First-principles data

r²SCAN with spin–orbit coupling gives NaSbP2S6 in P21/c a magnitude of the valence-band spin splitting of 0.00 meV, a spin-splitting parameter α of the valence band of 0.00 eV Å, a magnitude of the conduction-band spin splitting of 0.00 meV and a conduction-band spin-splitting coefficient α of 0.00 eV Å.